Crystal	Space group	System	Method	Remark	Result
Cs2CuAuCl6	I4/mmm	(100) surface, 7.1 Å film	HSE06 hybrid DFT	-	computed minimum direct energy gap 2.099 eV
diantimony tritelluride	P-3m1, #164	freestanding sheet, 3 layers	DFT-LDA	-	VBM depth below vacuum 5.0 eV
HfIn3Sc2	P4/mmm, #123	-	r2SCAN meta-GGA	-	electronic density of states near the Fermi level (within about 0.4 eV) 0.763 states/eV per atom
Cd3Se2Te(010) surface	Fdd2, #43	19.8 Å film	r2SCAN meta-GGA	-	VBM depth below vacuum 5.8 eV
GeLi4S8SiZn2	C2, #5	-	HSE06 hybrid DFT	-	median optical excitation energy 7.777 eV
chromium diphosphide(100) surface	C2/m, #12	10.6 Å film	r2SCAN meta-GGA	-	workfunction 4.7 eV
YInSnBr6	P312	(11-20) surface, 11.1 Å film	HSE06 hybrid DFT	-	computed E_g 3.5 eV
HfO8SiTi2	Cmm2, #35	-	r2SCAN+D3(BJ)	-	average electron effective mass 1.42 m0
AsHLi2Sr	Cmcm, #63	Li_i^{×} defect, 40-atom cell, from the pure elements	HSE06 hybrid DFT	doubtful: it includes the strain energy of another functional's geometry	energy of formation 1.9 eV
CoGe2Ti2(100) surface	P4/mbm, #127	12.1 Å film	SOGGA	doubtful: it includes the strain energy of another functional's geometry	surface formation energy 2.2 J/m²
IrRh(010) surface	Pmmn, #59	11.4 Å film	DFT-LDA	-	surface formation energy 3.5 J/m²
calcium wolframate	I41/a, #88	Mn_Ca defect, 1 in 8	r2SCAN+rVV10	-	total spin moment per cell 5 μ_B; largest on-site spin moment 4.534 μ_B
ordered AlAs0.75Sb0.25	Cm, #8	Si_As defect (site 3 of 4), 1 in 12	DFT (PBEsol)	-	ΔE_sub 1.7 eV
Al2NbV	P4/mmm, #123	Vac_V^{×} defect, 32-atom cell, from the pure elements	SevenNet-0 (machine-learned potential)	-	energy of formation 0.7 eV
AlCu2PtSc4(11-20) surface	R-3m, #166	4.6 Å film	DFT (PBEsol)	-	workfunction 3.4 eV
HfZrS4	C2/m	-	r2SCAN+D3(BJ)	-	unit cell dimension a 13.32 Å; b 3.651 Å; lattice constant c 12.64 Å; ρ_calc 4.885 g/cm3; average distance from each atom to its closest neighbor 2.546 Å; β angle of the conventional unit cell 118.3 deg
Cu8Pt(001) surface	I4/mmm, #139	3.6 Å film	MEAM (force field)	-	surface formation energy 1.5 J/m²
CuNi2Ti(110) surface	P4/mmm, #123	10.7 Å film	DFT (PBEsol)	-	electronic density of states near the Fermi level (within about 0.2 eV) 0.461 states/eV per atom
BaP3Pt2	P21/c, #14	Ir_Pt defect (site 1 of 3), 1 in 8	DFT-LDA	-	computed E_LUMO − E_HOMO 0.000 eV
Al9Ru2Y3	Immm, #71	V_Ru^{×} defect, 28-atom cell	BLYP	-	electronic density of states near the Fermi level (within about 0.4 eV) 0.431 states/eV per atom
Ni3RhTa2	Amm2, #38	-	vdW-DF2	-	electronic density of states near the Fermi level (within about 0.4 eV) 0.613 states/eV per atom
B7CSc4	P6/mmm, #191	far pair	SCAN	doubtful: it includes the strain energy of another functional's geometry	pair interaction energy (negative = attractive) -0.070 eV
AuCu4Ga3Y2	P-4m2, #115	-	r2SCAN+SOC	-	electronic density of states near the Fermi level (within about 0.4 eV) 0.491 states/eV per atom
Ti4AuAsN2	P-6m2	Sn substituting for As, 1 in 4	DFT (PBEsol)	-	electronic density of states near the Fermi level (within about 0.4 eV) 0.591 states/eV per atom